DFT results

At the hybrid DFT (HSE06) level, a (110) slab of Sc$_4$ZrNi$_5$ (space group P4/mmm) (4.4 Å slab) shows a density of states within about 0.2 eV of the Fermi level of 0.662 states/eV per atom.
According to DFT (PBEsol), a (001) slab of Ca$_5$Pd$_2$ (space group C2/c) (11.3 Å slab) has a density of states within about 0.2 eV of the Fermi level of 0.595 states/eV per atom.
According to DFT-LDA, the (110) surface of Ru2AlSi (space group P4/mmm) (4.1 Å film) has a density of states within about 0.2 eV of the Fermi level of 1.128 states/eV per atom.
According to DFT-LDA, a (101) slab of Nb$_2$Cu (space group I4/mcm) (9.5 Å slab) has a density of states within about 0.2 eV of the Fermi level of 1.168 states/eV per atom.
According to optB86b-vdW, a (110) slab of TiTaMoRh (space group F$\bar{4}$3m) (11.1 Å slab) has a density of states within about 0.2 eV of the Fermi level of 0.676 states/eV per atom.
According to DFT-LDA, the (100) surface of ZrNiCuSi2 (space group I-4m2) (7.4 Å film) has a density of states within about 0.2 eV of the Fermi level of 0.630 states/eV per atom.
At the DFT (PBEsol) level, a (100) slab of MgY$_2$Cu$_2$ (space group P4/mbm) (11.4 Å slab) (remark: doubtful) shows a density of states within about 0.2 eV of the Fermi level of 0.832 states/eV per atom.
According to DFT-LDA, a (100)-oriented film of Au$_4$Ag$_5$In (~7 Å thick, indexed on the ordered crystal's axes) (remark: doubtful) has a density of states within about 0.2 eV of the Fermi level of 0.232 states/eV per atom.